compound; theory; remark; thermal conductivity at 300 K [W/mK]; ke (T = 300 K) [W/mK]; lattice thermal conductivity at 300 K [W/mK]
a-Mo₄₄B₂₆Zn₁₈Al₁₂; r²SCAN; "a learned potential made the glass; this method failed its lab check"; 4.56; 3.93; 0.62